Task: estimate the PET-MAD-S 1.6 (machine-learned potential) result for diamond-cubic Si (space group Fd-3m) (at 10 GPa).
Answer: H − H(Pm-3m) -181.9 meV per atom

Q: What does PBE give for Sn (space group C2/m) (at 0.5 GPa) (remark: doubtful)?
A: The H − H(Pm-3m) is -46.49 meV per atom.

Task: estimate the PBE result for cubic BaO3Zr (space group Pm-3m) (pressure: 8 GPa, input structure: P4mm) (remark: doubtful: it includes the strain energy of another functional's geometry).
Answer: H − H(Pm-3m) -0.02 meV per atom

Q: What does AM05 give for Te (space group P3_121) (pressure: 4 GPa) (remark: doubtful)?
A: The H − H(Pm-3m) is -15.14 meV per atom.